Simulation summary

crystal	space group	functional	remark	calculated energy band gap [eV]
Tb3GaTe2	Immm	r²SCAN+rVV10	4f levels left out	0.00